Calculated properties

reactant complex of the gas-phase protolysis Ru(acac)2(CO)2 + CH3CH(CH3)OH → Ru(CH3CH(CH3)O)(acac)(CO)2 + Hacac, singlet; Hacac: acetylacetone (enol), acac: acetylacetonate by PBE0-D3(BJ)//ωB97X-D3(BJ) (remark: not checked against measurements) -> relative enthalpy at 298 K (vs. separated reactants) -32.4 kJ mol⁻¹
amorphous Si3N4 surface terminated with 4.3 NH2 and 4.3 NH groups per nm², band of the rock of NH2 bonded to Si (the lower in wavenumber of 2 such; one mode per cell) at the reacting site after the step N-H* + HfCl4 → N-HfCl3* + HCl, computational cell 1.2 nm² in area by PBEsol (remark: such values missed their lab check in r2SCAN+rVV10; one small patch, and a learned potential made the glass; the product may have lower forms) -> harmonic vibrational wavenumber ν̃ 850 1/cm